Simulation summary

With BLYP, we obtain for SrHfZn6Ge3 (#174) a formation energy per atom of -0.2 eV/atom.
Calculations on PtAg3 (Cmmm) with revPBE yield an atomic volume of 18 Å³ per atom.